First-principles data

C_Si near the interface of SiO₂ with the polar (0001) and (000-1) faces of 4H-SiC, interface 2 between 4H-SiC (C face, (000-1)) and amorphous SiO₂, 1.3 Å into the SiO₂, 4 O nearest neighbours
functional: TASK
remark: one site in one model; involves a charge that breaks a bond of the interface's own; the same calculation in HSE06 missed its lab check
effective correlation energy U (charge 0): 1.61 eV